Calculated properties

crystal, space group, system, theory, remark, result
enargite-type copper thiophosphate, -, "Sb substitutional on S (Sb(S)) (site 1 of 3), 1-in-16 replacement", PBEsol+D3(BJ), "doubtful: the moment doesn't fit the electron count, so bands are partly filled on this k-mesh", total spin magnetic moment of the cell 0.776 μ_B; largest on-site spin moment 0.254 μ_B
RuSn, "Pm3̄m, #221", "neutral interstitial H atom (Hᵢ), 32-atom cell, Sn-rich growth conditions", MS-PBEl, doubtful: it includes the strain energy of another functional's geometry, energy of formation 1.38 eV